DFT results

We ran harmonic transition-state theory on r2SCAN+rVV10//rev-vdW-DF2 on SiCl2* → SiCl* + Cl* on Co/Si-terminated CoSi2(110) (remark: the same calculation in rev-vdW-DF2 missed its lab check on barriers) and found that its log10 of the forward rate coefficient in s⁻¹ at 200 °C is 9.6, its log10 of the forward rate coefficient in s⁻¹ at 300 °C is 10.1, its log10 of the forward rate coefficient in s⁻¹ at 400 °C is 10.5, its lg(k_rev/s⁻¹) at 300 °C, site-normalised, unit coverages is 4.1 and its log10 of the probability of reaction per surface impingement from the gas at 300 °C is 0.0.

We ran harmonic transition-state theory on optB88-vdW//rev-vdW-DF2 on the reaction CH3F* → CH3* + F* on Rh(100) (remark: the same calculation in rev-vdW-DF2 missed its lab check on barriers; a lower path, on which other bonds change too, may exist) and found that its log10 of the forward rate coefficient in s⁻¹ at 200 °C is -0.3, its log10 of the forward rate coefficient in s⁻¹ at 300 °C is 2.0, its log10 of the forward rate coefficient in s⁻¹ at 400 °C is 3.6, its lg(k_rev/s⁻¹) at 300 °C, site-normalised, unit coverages is -3.5 and its log10 of the probability of reaction per surface impingement from the gas at 300 °C is -9.8.

We ran harmonic transition-state theory on optB88-vdW//rev-vdW-DF2 on the reaction cyclo[C(CH3)CH(Si)CHCHCH]* → (MeCp)* + Si* on Sc/Si-terminated ScSi(010) (axes c < a < b) (remark: the same calculation in rev-vdW-DF2 missed its lab check on barriers; no saddle, as the path falls straight to the products) and found that its log10 of the forward rate coefficient in s⁻¹ at 200 °C is 11.4, its log10 of the forward rate coefficient in s⁻¹ at 300 °C is 11.6, its log10 of the forward rate coefficient in s⁻¹ at 400 °C is 11.7 and its lg(k_rev/s⁻¹) at 300 °C, site-normalised, unit coverages is -1.0.

When (CH3)3CNH2* → CH3C(CH2)(CH3)NH2* + H* on Mo(110) precovered with 10.7 F/nm² (in-plane cell area 1.12 nm²) is calculated with harmonic transition-state theory on optB88-vdW//rev-vdW-DF2 (remark: the same calculation in rev-vdW-DF2 missed its lab check on clean surfaces' barriers; the layer rearranges into a higher form than its reference, and a lower one may exist; the layer has a lower arrangement that the search missed; may be too fast, as any rise to the separated fragments isn't counted), the log10 of the forward rate coefficient in s⁻¹ at 200 °C is 2.2, the log10 of the forward rate coefficient in s⁻¹ at 300 °C is 3.9 and the log10 of the forward rate coefficient in s⁻¹ at 400 °C is 5.1.

We ran harmonic transition-state theory on optB88-vdW//rev-vdW-DF2 on the reaction NiCp2* → Ni(Cp)* + (Cp)* on Ni/Si-terminated NiSi(111) precovered with 3.9 I per nm² (1.54 nm² cell) (remark: the same calculation in rev-vdW-DF2 missed its lab check on clean surfaces' barriers; the layer rearranges into a higher form than its reference, and a lower one may exist; DFT didn't follow the whole path; may be too fast, as any rise to the separated fragments isn't counted) and found that its log10 of the forward rate coefficient in s⁻¹ at 200 °C is 0.6, its log10 of the forward rate coefficient in s⁻¹ at 300 °C is 2.8 and its log10 of the forward rate coefficient in s⁻¹ at 400 °C is 4.3.

We ran harmonic transition-state theory on rev-vdW-DF2 on the dissociation RuF5* → RuF4* + F* on the mixed Ru/Si-terminated RuSi(110) surface (CsCl structure) precovered with 16.5 Ru atoms per nm² (in-plane cell area 0.97 nm²) (remark: this method missed its lab check on clean surfaces' barriers; the program warned about an electronic state; it may split as it lands; may be too fast, as any rise to the separated fragments isn't counted) and found that its log10 of the forward rate coefficient in s⁻¹ at 200 °C is 9.4, its log10 of the forward rate coefficient in s⁻¹ at 300 °C is 10.1 and its log10 of the forward rate coefficient in s⁻¹ at 400 °C is 10.7.

When the reaction Al(CH3CH(CH2)CH3)* + H* → Al* + CH3CH(CH3)CH3* on Al/Cu-terminated η2-CuAl(001) (axes b < c < a) is calculated with harmonic transition-state theory on optB88-vdW//rev-vdW-DF2 (remark: the same calculation in rev-vdW-DF2 missed its lab check on barriers; a lower minimum lies just before the saddle), the 200 °C forward rate constant per site at unit coverages, log10(k/s⁻¹) is -2.0, the 300 °C forward rate constant per site at unit coverages, log10(k/s⁻¹) is 0.6 and the 400 °C forward rate constant per site at unit coverages, log10(k/s⁻¹) is 2.4.

When the reaction SiICH3* → SiCH3* + I* on Si/Ti-terminated Ti5Si3(0001) is calculated with harmonic transition-state theory on rev-vdW-DF2 (remark: this method missed its lab check on barriers; the program warned about an electronic state; the saddle is mainly another motion than the bond's breaking), the log10 of the forward rate coefficient in s⁻¹ at 200 °C is 5.1, the log10 of the forward rate coefficient in s⁻¹ at 300 °C is 6.5, the log10 of the forward rate coefficient in s⁻¹ at 400 °C is 7.4 and the lg(k_rev/s⁻¹) at 300 °C, site-normalised, unit coverages is -3.2.

We ran harmonic transition-state theory on optB88-vdW//rev-vdW-DF2 on Ir(chd)(ads) → Ir(cyclo[CH2CHCHCHCHCH])(ads) + H(ads) on Ir(211) (chd: 1,3-cyclohexadiene) (remark: the same calculation in rev-vdW-DF2 missed its lab check on barriers; the barrier may be far too high, as the path may not begin at the reactant's lowest pose) and found that its log10 of the forward rate coefficient in s⁻¹ at 200 °C is 9.0, its log10 of the forward rate coefficient in s⁻¹ at 300 °C is 9.7, its log10 of the forward rate coefficient in s⁻¹ at 400 °C is 10.2 and its lg(k_rev/s⁻¹) at 300 °C, site-normalised, unit coverages is 4.4.

When the reaction Ru(PhEt)* → Ru* + PhEt* on Ru(10-15) (PhEt: ethylbenzene) is calculated with harmonic transition-state theory on r2SCAN+rVV10//rev-vdW-DF2 (remark: the same calculation in rev-vdW-DF2 missed its lab check on barriers; an adsorbate's ring lies on the surface, and has nearly left its metal; the barrier may be too low, as DFT didn't follow the whole path), the log10 of the forward rate coefficient in s⁻¹ at 200 °C is 1.7, the log10 of the forward rate coefficient in s⁻¹ at 300 °C is 3.6 and the log10 of the forward rate coefficient in s⁻¹ at 400 °C is 5.0.

We ran harmonic transition-state theory on rev-vdW-DF2 on the reaction Al(C2H5)3* → Al(C2H5)2* + C2H5* on Al/Ir-terminated IrAl(110) precovered with 9.8 F per nm² (1.02 nm² cell) (remark: this method missed its lab check on clean surfaces' barriers; the surface itself rearranges; an adsorbed state may be short-lived; it may split as it lands; the layer has a lower arrangement that the search missed; the saddle has no imaginary mode on a rigid slab; the search may have missed a lower arrangement of the layer; may include a further rebuilding of the surface; may be too fast, as any rise to the separated fragments isn't counted) and found that its log10 of the forward rate coefficient in s⁻¹ at 200 °C is 12.6, its log10 of the forward rate coefficient in s⁻¹ at 300 °C is 12.6 and its log10 of the forward rate coefficient in s⁻¹ at 400 °C is 12.6.

We ran harmonic transition-state theory on rev-vdW-DF2 on the SiF* → F* + Si* step on HfSi(210) terminated by Si (axes b < c < a) (remark: this method missed its lab check on barriers) and found that its log10 of the forward rate coefficient in s⁻¹ at 200 °C is 11.0, its log10 of the forward rate coefficient in s⁻¹ at 300 °C is 11.4, its log10 of the forward rate coefficient in s⁻¹ at 400 °C is 11.6 and its lg(k_rev/s⁻¹) at 300 °C, site-normalised, unit coverages is 5.5.

We ran harmonic transition-state theory on rev-vdW-DF2 on CHOH* dissociating to COH* + H* on Al/Cu-terminated θ-CuAl2(101) (remark: this method missed its lab check on barriers) and found that its log10 of the forward rate coefficient in s⁻¹ at 200 °C is 1.9, its log10 of the forward rate coefficient in s⁻¹ at 300 °C is 4.0, its log10 of the forward rate coefficient in s⁻¹ at 400 °C is 5.4 and its lg(k_rev/s⁻¹) at 300 °C, site-normalised, unit coverages is 6.8.

We ran harmonic transition-state theory on optB88-vdW//rev-vdW-DF2 on the reaction Mo(cyclo[CCHCHCHCH])(Cp)* → Mo(Cp)* + cyclo[CCHCHCHCH]* on Mo/N-terminated β-Mo2N(001) (remark: the same calculation in rev-vdW-DF2 missed its lab check on barriers; an adsorbate's ring lies on the surface, and has nearly left its metal; the saddle has no imaginary mode on a rigid slab; the barrier may be too low, as DFT didn't follow the whole path; the barrier may be far too high, as the path may not begin at the reactant's lowest pose) and found that its log10 of the forward rate coefficient in s⁻¹ at 200 °C is -0.2, its log10 of the forward rate coefficient in s⁻¹ at 300 °C is 2.3 and its log10 of the forward rate coefficient in s⁻¹ at 400 °C is 4.0.

When the surface reaction NH3_ads + O_ads → NH2_ads + OH_ads on Si-terminated Mo5Si3(110) is calculated with harmonic transition-state theory on rev-vdW-DF2 (remark: this method missed its lab check on barriers; the barrier may be too low, as DFT didn't follow the whole path), the 200 °C forward rate constant per site at unit coverages, log10(k/s⁻¹) is 3.6, the 300 °C forward rate constant per site at unit coverages, log10(k/s⁻¹) is 5.0, the 400 °C forward rate constant per site at unit coverages, log10(k/s⁻¹) is 6.0 and the lg(k_rev/s⁻¹) at 300 °C, site-normalised, unit coverages is 4.6.

We ran harmonic transition-state theory on r2SCAN+rVV10//rev-vdW-DF2 on the ligand-dissociation step Al(acac)(CH3)* → Al(acac)* + CH3* over Pt(111) (acac: acetylacetonate) (remark: the same calculation in rev-vdW-DF2 missed its lab check on barriers) and found that its log10 of the forward rate coefficient in s⁻¹ at 200 °C is 11.1, its log10 of the forward rate coefficient in s⁻¹ at 300 °C is 11.4, its log10 of the forward rate coefficient in s⁻¹ at 400 °C is 11.6 and its lg(k_rev/s⁻¹) at 300 °C, site-normalised, unit coverages is 8.1.

We ran harmonic transition-state theory on r2SCAN+rVV10//rev-vdW-DF2 on the reaction Cu(P(CH3)3)(Cp)* + H* → Cu(P(CH3)3)* + CpH* on Cu(111) (remark: the same calculation in rev-vdW-DF2 missed its lab check on barriers; only an estimate, as no saddle converged) and found that its 200 °C forward rate constant per site at unit coverages, log10(k/s⁻¹) is 4.9, its 300 °C forward rate constant per site at unit coverages, log10(k/s⁻¹) is 6.4, its 400 °C forward rate constant per site at unit coverages, log10(k/s⁻¹) is 7.5 and its lg(k_rev/s⁻¹) at 300 °C, site-normalised, unit coverages is 10.2.

We ran harmonic transition-state theory on r2SCAN+rVV10//rev-vdW-DF2 on Al(CH3)2ClF* → Al(CH3)2Cl* + F* on Al/Ru-terminated RuAl(110) (remark: the same calculation in rev-vdW-DF2 missed its lab check on barriers; an adsorbate has partly split; only an estimate, as no saddle converged; the slab's lower magnetic state isn't used) and found that its log10 of the forward rate coefficient in s⁻¹ at 200 °C is 3.8, its log10 of the forward rate coefficient in s⁻¹ at 300 °C is 5.5 and its log10 of the forward rate coefficient in s⁻¹ at 400 °C is 6.8.

We ran harmonic transition-state theory on r2SCAN+rVV10//rev-vdW-DF2 on Al(CH3)2Cl* → Al(CH3)Cl* + CH3* on D0₂₃ ZrAl3(110) (Al-terminated) (remark: the same calculation in rev-vdW-DF2 missed its lab check on barriers; no saddle, as the path falls straight to the products) and found that its log10 of the forward rate coefficient in s⁻¹ at 200 °C is 13.0, its log10 of the forward rate coefficient in s⁻¹ at 300 °C is 13.1, its log10 of the forward rate coefficient in s⁻¹ at 400 °C is 13.0, its lg(k_rev/s⁻¹) at 300 °C, site-normalised, unit coverages is 12.3 and its log10 of the probability of reaction per surface impingement from the gas at 300 °C is 0.0.

We ran harmonic transition-state theory on optB88-vdW//rev-vdW-DF2 on the reaction Ta(CH3)3(NH3)Cl2* → Ta(CH3)3(NH2)Cl2* + H* on N-terminated ε-TaN(10-11) (remark: the same calculation in rev-vdW-DF2 missed its lab check on barriers; the barrier may be far too high, as the path may not begin at the reactant's lowest pose; only an estimate, as no saddle converged; further bonds break past the saddle) and found that its log10 of the forward rate coefficient in s⁻¹ at 200 °C is 1.2, its log10 of the forward rate coefficient in s⁻¹ at 300 °C is 3.4 and its log10 of the forward rate coefficient in s⁻¹ at 400 °C is 5.0.

We ran harmonic transition-state theory on RPBE//rev-vdW-DF2 on the reaction CH2N* → CH2* + N* on Mo/Si-terminated tetragonal MoSi2(110) and found that its log10 of the forward rate coefficient in s⁻¹ at 200 °C is -0.9, its log10 of the forward rate coefficient in s⁻¹ at 300 °C is 1.6, its log10 of the forward rate coefficient in s⁻¹ at 400 °C is 3.4 and its lg(k_rev/s⁻¹) at 300 °C, site-normalised, unit coverages is -2.1.

We ran harmonic transition-state theory on rev-vdW-DF2 on HCHO* → CH2* + O* on Hf/N-terminated HfN(100) (remark: this method missed its lab check on barriers) and found that its log10 of the forward rate coefficient in s⁻¹ at 200 °C is 3.1, its log10 of the forward rate coefficient in s⁻¹ at 300 °C is 4.9, its log10 of the forward rate coefficient in s⁻¹ at 400 °C is 6.2, its lg(k_rev/s⁻¹) at 300 °C, site-normalised, unit coverages is 3.6 and its log10 of the probability of reaction per surface impingement from the gas at 300 °C is 0.0.

We ran harmonic transition-state theory on rev-vdW-DF2 on the reaction HCl* → Cl* + H* on Al/Rh-terminated RhAl(110) precovered with 7.9 P per nm² (in-plane cell area 1.01 nm²) (remark: this method missed its lab check on clean surfaces' barriers; the layer has a lower arrangement that the search missed; the surface itself rearranges; the search may have missed a lower arrangement of the layer) and found that its log10 of the forward rate coefficient in s⁻¹ at 200 °C is 12.0, its log10 of the forward rate coefficient in s⁻¹ at 300 °C is 12.0, its log10 of the forward rate coefficient in s⁻¹ at 400 °C is 11.9 and its log10 of the probability of reaction per surface impingement from the gas at 300 °C is -0.1.

We ran harmonic transition-state theory on rev-vdW-DF2 on the surface step AlCl2* + NiCl2* → AlCl3* + NiCl* on the aluminum-terminated (100) face of NiAl (remark: this method missed its lab check on barriers; the saddle has no imaginary mode on a rigid slab; the saddle is only one stage's, and another may be higher; DFT didn't follow the whole path) and found that its 200 °C forward rate constant per site at unit coverages, log10(k/s⁻¹) is 9.7, its 300 °C forward rate constant per site at unit coverages, log10(k/s⁻¹) is 10.2, its 400 °C forward rate constant per site at unit coverages, log10(k/s⁻¹) is 10.6 and its lg(k_rev/s⁻¹) at 300 °C, site-normalised, unit coverages is 9.1.